Formula & Space group & Functional & Remark & Enthalpy of mixing ΔH_mix from the Fm-3m end members RbF and RbBr [meV atom⁻¹] \\
\hline
Rb4Br3F & Pm-3m & revPBE & doubtful: the cell and its end members may not have kept one structure & 93.42 \\
Rb2BrF & P4/mmm & DFT (PBEsol) & doubtful: the cell and its end members may not have kept one structure & 152.0 \\